Calculated properties

1. amorphous Ga-Zn-O with Ga:Zn = 1:2, Ga atom (bonded to 4 O; 3.39 Å from the defect) at interstitial H (charge -1; as H on metal; nearest metals Zn at 1.6 Å, Zn at 1.8 Å, Zn at 2.8 Å, Zn at 3.2 Å and Ga at 3.3 Å): DFT (r2SCAN) (remark: not checked against measurements; a learned potential made the glass; usually not the lowest form at this charge; includes a lasting rearrangement of the glass; without the cell's charged background, about 0.2 eV higher per unit of positive charge; with the core hole its sign may differ) initial-state Ga 1s core-level binding energy shift relative to the Ga average in the defect-free film -0.64 eV, ΔE$_{B}$(Ga 1s, initial state) with respect to the same site in the defect-free cell -0.03 eV
2. amorphous multicomponent oxide with In, Ga and Zn cations in a mole ratio of 3:1:1, Ga atom (bonded to 4 O; 3.12 Å from the defect) at interstitial H (charge +1; as a hydroxyl; nearest metals In at 2.6 Å, In at 2.7 Å, In at 2.8 Å, Ga at 2.8 Å and In at 3.0 Å): DFT (r2SCAN) (remark: not checked against measurements; a learned potential made the glass; without the cell's charged background, about 0.2 eV higher per unit of positive charge; with the core hole its sign may differ) initial-state Ga 1s core-level binding energy shift relative to the Ga average in the defect-free film 0.24 eV, ΔE$_{B}$(Ga 1s, initial state) with respect to the same site in the defect-free cell 0.11 eV
3. non-crystalline InGaZnO$_{4}$ formed by cooling at 270 kelvin per picosecond, Ga atom (bonded to 4 O; 3.58 Å from the defect) at an O vacancy holding one H (charge -1; as H on metal; the missing O was bonded to 2 In and 1 Ga; nearest metals Ga at 1.6 Å, In at 2.1 Å, In at 2.7 Å, Ga at 3.5 Å and Ga at 3.6 Å): DFT (r2SCAN) (remark: not checked against measurements; a learned potential made the glass; it may ionize in a larger cell; metals trap two of the electrons, and in HSE06 such forms are almost never as stable as charge +1; without the cell's charged background, about 0.2 eV higher per unit of positive charge; with the core hole its sign may differ) initial-state Ga 1s core-level binding energy shift relative to the Ga average in the defect-free film 0.07 eV, ΔE$_{B}$(Ga 1s, initial state) with respect to the same site in the defect-free cell -0.18 eV
4. amorphous In-Ga-Zn oxide (In:Ga:Zn = 3:2:1), Ga atom (bonded to 5 O; 3.25 Å from the defect) at an O vacancy holding two H (charge +2; as one H on metal and a hydroxyl; the missing O was bonded to 2 In, 1 Ga and 1 Zn; nearest metals Ga at 1.9 Å, Zn at 2.4 Å, In at 2.7 Å, In at 3.0 Å and In at 3.7 Å): DFT (r2SCAN) (remark: not checked against measurements; a learned potential made the glass; without the cell's charged background, about 0.2 eV higher per unit of positive charge; with the core hole its sign may differ) initial-state Ga 1s core-level binding energy shift relative to the Ga average in the defect-free film -0.12 eV, ΔE$_{B}$(Ga 1s, initial state) with respect to the same site in the defect-free cell 0.09 eV
5. amorphous Ga-Zn oxide (Ga:Zn = 2:1), Ga atom (bonded to 4 O; 3.72 Å from the defect) at an O vacancy (charge 0; the missing O was bonded to 1 Ga and 2 Zn; nearest metals Zn at 1.3 Å, Ga at 1.8 Å, Zn at 2.8 Å, Ga at 3.0 Å and Zn at 3.1 Å): DFT (r2SCAN) (remark: not checked against measurements; a learned potential made the glass; includes a lasting rearrangement of the glass; with the core hole its sign may differ) initial-state Ga 1s core-level binding energy shift relative to the Ga average in the defect-free film -0.45 eV, ΔE$_{B}$(Ga 1s, initial state) with respect to the same site in the defect-free cell -0.11 eV
6. amorphous multicomponent oxide with In, Ga and Zn cations in a mole ratio of 1:4:1, Ga atom (bonded to 4 O; 3.67 Å from the defect) at an O vacancy (charge +2; the missing O was bonded to 1 In and 2 Ga; nearest metals Ga at 1.7 Å, Ga at 2.1 Å, In at 2.8 Å, Zn at 3.0 Å and Ga at 3.4 Å): DFT (r2SCAN) (remark: not checked against measurements; a learned potential made the glass; without the cell's charged background, about 0.2 eV higher per unit of positive charge; with the core hole its sign may differ) initial-state Ga 1s core-level binding energy shift relative to the Ga average in the defect-free film 0.45 eV, ΔE$_{B}$(Ga 1s, initial state) with respect to the same site in the defect-free cell -0.07 eV
7. amorphous multicomponent oxide with In, Ga and Zn cations in a mole ratio of 2:3:1, Ga atom (bonded to 4 O; 3.70 Å from the defect) at interstitial H (charge +1; as a hydroxyl; nearest metals Ga at 2.6 Å, Zn at 2.6 Å, Ga at 2.6 Å, Ga at 2.9 Å and Ga at 3.3 Å): DFT (r2SCAN) (remark: not checked against measurements; a learned potential made the glass; without the cell's charged background, about 0.2 eV higher per unit of positive charge; with the core hole its sign may differ) initial-state Ga 1s core-level binding energy shift relative to the Ga average in the defect-free film 0.22 eV, ΔE$_{B}$(Ga 1s, initial state) with respect to the same site in the defect-free cell 0.08 eV
8. amorphous Ga2O3, Ga atom (bonded to 5 O; 3.86 Å from the defect) at interstitial H (charge -1; as H on metal; nearest metals Ga at 1.5 Å, Ga at 2.7 Å, Ga at 2.9 Å, Ga at 3.1 Å and Ga at 3.4 Å): DFT (r2SCAN) (remark: not checked against measurements; a learned potential made the glass; usually not the lowest form at this charge; without the cell's charged background, about 0.2 eV higher per unit of positive charge; with the core hole its sign may differ) initial-state Ga 1s core-level binding energy shift relative to the Ga average in the defect-free film -0.34 eV, ΔE$_{B}$(Ga 1s, initial state) with respect to the same site in the defect-free cell -0.14 eV
9. amorphous In-Ga-Zn oxide (In:Ga:Zn = 1:3:2), Ga atom (bonded to 5 O; 2.85 Å from the defect) at an O vacancy holding one H (charge -1; as H on metal; the missing O was bonded to 3 Ga and 1 Zn; nearest metals Ga at 2.0 Å, Ga at 2.2 Å, Ga at 2.4 Å, Zn at 2.4 Å and Ga at 3.0 Å): DFT (r2SCAN) (remark: not checked against measurements; a learned potential made the glass; it may ionize in a larger cell; metals trap two of the electrons, and in HSE06 such forms are almost never as stable as charge +1; includes a lasting rearrangement of the glass; without the cell's charged background, about 0.2 eV higher per unit of positive charge; with the core hole its sign may differ) initial-state Ga 1s core-level binding energy shift relative to the Ga average in the defect-free film -0.12 eV, ΔE$_{B}$(Ga 1s, initial state) with respect to the same site in the defect-free cell -0.22 eV
10. amorphous multicomponent oxide with In, Ga and Zn cations in a mole ratio of 1:3:6, Ga atom (neighbours O at 1.78, 1.90, 1.93 and 1.97 Å; nearest metal Ga at 2.84 Å; 2.37 Å from the defect) at an O vacancy (charge +2; the missing O was bonded to 1 Ga and 2 Zn; nearest metals Zn at 1.9 Å, Ga at 2.4 Å, Zn at 2.5 Å, Ga at 2.8 Å and Zn at 3.6 Å): DFT (r2SCAN) (remark: not checked against measurements; a learned potential made the glass; without the cell's charged background, about 0.2 eV higher per unit of positive charge; with the core hole its sign may differ) initial-state Ga 1s core-level binding energy shift relative to the Ga average in the defect-free film 0.60 eV, ΔE$_{B}$(Ga 1s, initial state) with respect to the same site in the defect-free cell 0.76 eV
11. amorphous multicomponent oxide with In, Ga and Zn cations in a mole ratio of 2:2:1, Ga atom (neighbours O at 1.88, 1.91, 1.97 and 2.00 Å; H at 1.75 Å; nearest metal Zn at 2.71 Å; 1.75 Å from the defect) at interstitial H (charge -1; as H on metal; nearest metals Ga at 1.8 Å, Zn at 1.9 Å, In at 2.0 Å, Ga at 3.3 Å and Zn at 3.7 Å): DFT (r2SCAN) (remark: not checked against measurements; a learned potential made the glass; usually not the lowest form at this charge; without the cell's charged background, about 0.2 eV higher per unit of positive charge; with the core hole its sign may differ) initial-state Ga 1s core-level binding energy shift relative to the Ga average in the defect-free film 0.45 eV, ΔE$_{B}$(Ga 1s, initial state) with respect to the same site in the defect-free cell 0.22 eV
12. amorphous multicomponent oxide with In, Ga and Zn cations in a mole ratio of 1:2:1, Ga atom (bonded to 4 O; 3.41 Å from the defect) at an O vacancy (charge 0; the missing O was bonded to 3 In; nearest metals In at 1.8 Å, In at 2.0 Å, In at 2.6 Å, Ga at 3.4 Å and Ga at 4.0 Å): DFT (r2SCAN) (remark: not checked against measurements; a learned potential made the glass; includes a lasting rearrangement of the glass; with the core hole its sign may differ) initial-state Ga 1s core-level binding energy shift relative to the Ga average in the defect-free film -0.19 eV, ΔE$_{B}$(Ga 1s, initial state) with respect to the same site in the defect-free cell 0.11 eV
13. amorphous Ga-Zn-O with Ga:Zn = 1:1, Ga atom (bonded to 5 O; 3.24 Å from the defect) at interstitial H (charge -1; as H on metal; nearest metals Ga at 1.6 Å, Zn at 2.4 Å, Ga at 3.0 Å, Ga at 3.2 Å and Zn at 3.3 Å): DFT (r2SCAN) (remark: not checked against measurements; a learned potential made the glass; usually not the lowest form at this charge; without the cell's charged background, about 0.2 eV higher per unit of positive charge; with the core hole its sign may differ) initial-state Ga 1s core-level binding energy shift relative to the Ga average in the defect-free film -0.37 eV, ΔE$_{B}$(Ga 1s, initial state) with respect to the same site in the defect-free cell 0.03 eV
14. amorphous multicomponent oxide with In, Ga and Zn cations in a mole ratio of 4:2:3, Ga atom (bonded to 4 O; 3.74 Å from the defect) at interstitial H (charge -1; as a hydroxyl; nearest metals Zn at 2.6 Å, In at 2.6 Å, In at 2.7 Å, Ga at 2.8 Å and Ga at 3.1 Å): DFT (r2SCAN) (remark: not checked against measurements; a learned potential made the glass; it may ionize in a larger cell; metals trap two of the electrons, and in HSE06 such forms are almost never as stable as charge +1; without the cell's charged background, about 0.2 eV higher per unit of positive charge; with the core hole its sign may differ) initial-state Ga 1s core-level binding energy shift relative to the Ga average in the defect-free film 0.17 eV, ΔE$_{B}$(Ga 1s, initial state) with respect to the same site in the defect-free cell -0.04 eV
15. amorphous In-Ga-O with In:Ga = 1:2, Ga atom (bonded to 4 O; 2.46 Å from the defect) at interstitial H (charge +1; as a hydroxyl; nearest metals Ga at 2.4 Å, Ga at 2.5 Å, In at 2.6 Å, In at 2.9 Å and In at 3.1 Å): DFT (r2SCAN) (remark: not checked against measurements; a learned potential made the glass; without the cell's charged background, about 0.2 eV higher per unit of positive charge; with the core hole its sign may differ) initial-state Ga 1s core-level binding energy shift relative to the Ga average in the defect-free film -0.05 eV, ΔE$_{B}$(Ga 1s, initial state) with respect to the same site in the defect-free cell -0.14 eV
16. amorphous multicomponent oxide with In, Ga and Zn cations in a mole ratio of 2:1:1, Ga atom (neighbours O at 1.83, 1.86 and 1.95 Å; H at 1.57 Å; nearest metal In at 3.02 Å; 1.57 Å from the defect) at interstitial H (charge -1; as H on metal; nearest metals Ga at 1.6 Å, Zn at 2.4 Å, In at 2.7 Å, In at 3.3 Å and In at 3.3 Å): DFT (r2SCAN) (remark: not checked against measurements; a learned potential made the glass; usually not the lowest form at this charge; without the cell's charged background, about 0.2 eV higher per unit of positive charge; with the core hole its sign may differ) initial-state Ga 1s core-level binding energy shift relative to the Ga average in the defect-free film 0.06 eV, ΔE$_{B}$(Ga 1s, initial state) with respect to the same site in the defect-free cell -0.10 eV